First-principles data

According to r²SCAN+rVV10, anatase TiO2 with 1 Ga for Ti and 1 interstitial H in 16 formula units (lowest arrangement found, stress-free, space group P1) (remark: not checked against measurements) has an O contribution to the valence band maximum of 0.97 and a Ti weight at the conduction band minimum (CBM) of 0.98. According to r²SCAN+rVV10, Ba$_2$ZrO$_4$ in the Ruddlesden-Popper structure (I4/mmm structure at its equilibrium lattice parameters) (remark: not checked against measurements; functionals give different space groups) has an O contribution to the valence band maximum of 0.93, a Ba contribution to the valence band maximum of 0.05, a Zr weight at the conduction band minimum (CBM) of 0.90 and a Ba weight at the conduction band minimum (CBM) of 0.07. At the r²SCAN+rVV10 level, the 8-formula-unit perovskite CaTiO$_3$ cell containing 2 Sc in place of Ti and 1 vacant O site (lowest in energy of the arrangements tried, cell shape and volume relaxed, space group P1) (remark: not checked against measurements) shows an O contribution to the valence band maximum of 0.95, a Ti weight at the conduction band minimum (CBM) of 0.83, an O weight at the conduction band minimum (CBM) of 0.09 and a Sc weight at the conduction band minimum (CBM) of 0.05. According to r²SCAN+rVV10, a TiO$_2$/SiO$_2$ superlattice (rutile phase, (001) stacking) (1 and 3 cation planes in turn, stress-free, space group Cmmm) (remark: not checked against measurements) has an O contribution to the valence band maximum of 0.99, a Ti weight at the conduction band minimum (CBM) of 0.88, an O weight at the conduction band minimum (CBM) of 0.07 and a Si weight at the conduction band minimum (CBM) of 0.05. According to r²SCAN+rVV10, Ba-substituted perovskite SrTiO$_3$ (2 Ba on Sr sites per 8 formula units) (one special quasirandom structure, stress-free, monoclinic Cm) (remark: not checked against measurements) has an O contribution to the valence band maximum of 0.99 and a Ti weight at the conduction band minimum (CBM) of 0.93. According to r²SCAN+rVV10, a perovskite (SrTiO$_3$)_4 cell with La occupying 1 and Li occupying 1 of the Sr positions (lowest-energy arrangement identified, zero stress, space group Cm (No. 8)) (remark: not checked against measurements) has an O contribution to the valence band maximum of 0.96 and a Ti weight at the conduction band minimum (CBM) of 0.94. At the r²SCAN+rVV10 level, a perovskite (SrTiO$_3$)_4 cell with Bi occupying 1 and Na occupying 1 of the Sr positions (cell relaxed to zero stress, most favorable configuration found, in space group Pm) (remark: not checked against measurements) shows an O contribution to the valence band maximum of 0.95 and a Ti weight at the conduction band minimum (CBM) of 0.95. At the r²SCAN+rVV10 level, Ga-doped anatase TiO$_2$ with 2 Ga substituting for Ti and 1 oxygen vacancy per 12 formula units (minimum-energy configuration among those examined, no residual stress, sp. gr. C2/m) (remark: not checked against measurements) shows an O contribution to the valence band maximum of 0.96, a Ti weight at the conduction band minimum (CBM) of 0.94 and an O weight at the conduction band minimum (CBM) of 0.05. At the r²SCAN+rVV10 level, Sr$_3$Sn$_2$O$_7$ in the Ruddlesden-Popper structure (stress-free, space group Cmc21) (remark: not checked against measurements) shows an O contribution to the valence band maximum of 0.95, an O weight at the conduction band minimum (CBM) of 0.46, a Sn weight at the conduction band minimum (CBM) of 0.44 and a Sr weight at the conduction band minimum (CBM) of 0.10. At the r²SCAN+rVV10 level, the perovskite polymorph of SrHfO$_3$ (Pnma phase, (001) film biaxially strained by +3%) (remark: not checked against measurements) shows an O contribution to the valence band maximum of 0.95, a Hf weight at the conduction band minimum (CBM) of 0.81, a Sr weight at the conduction band minimum (CBM) of 0.13 and an O weight at the conduction band minimum (CBM) of 0.06. According to r²SCAN+rVV10, perovskite LaAlO3 ((001) film at +2% biaxial strain, space group Imma) (remark: not checked against measurements) has an O contribution to the valence band maximum of 0.96, a La weight at the conduction band minimum (CBM) of 0.88 and an O weight at the conduction band minimum (CBM) of 0.12. At the r²SCAN+rVV10 level, Zn-substituted perovskite SrTiO$_3$ (1 Zn on Sr sites per 4 formula units) (stress-free, space group Pm) (remark: not checked against measurements) shows an O contribution to the valence band maximum of 0.95 and a Ti weight at the conduction band minimum (CBM) of 0.97.